DFT results

Formula	Space group	Method	Average volume per atom [Å3/atom]
monoclinic Ge₂Sn₃SiN₈	Pm, No. 6	PBEsol	14
ScHfRu2	P4/mmm	PET-OMAD-S (machine-learned potential)	16